Simulation summary

Ar trapped at a vacancy in palladium (Fm3̄m) (Ar next to 12 Pd) was studied in r2SCAN (remark: run without spin, though r2SCAN would give the crystal moments), where its lowest of the three local vibrational mode energies of Ar (host atoms fixed) equals 24 meV, its Ar LVM energy (middle of 3 modes, fixed host) equals 24 meV and its highest of the three localised-mode energies of argon (frozen host) equals 24 meV.
Within RPBE, an Ar interstitial defect (Arᵢ) in cobalt (Fm3̄m) (ferromagnetic, another low site, Ar takes a site of Co and pushes that atom out, Ar next to 13 Co, host Co displaced off the lattice sites, 0.08 Å from the nearest ideal Co site) is found to have a lowest of the three local vibrational mode energies of Ar (host atoms fixed) of 18 meV, an Ar LVM energy (middle of 3 modes, fixed host) of 18 meV and a highest of the three localised-mode energies of argon (frozen host) of 19 meV.
Interstitial Ar in ZrN (Fm-3m) (most stable site, Ar takes a site of N and pushes that atom out, Ar next to 4 N and 6 Zr, host N displaced off the lattice sites) was studied in r2SCAN, where its lowest of the three local vibrational mode energies of Ar (host atoms fixed) equals 37 meV, its Ar LVM energy (middle of 3 modes, fixed host) equals 37 meV and its highest of the three localised-mode energies of argon (frozen host) equals 40 meV.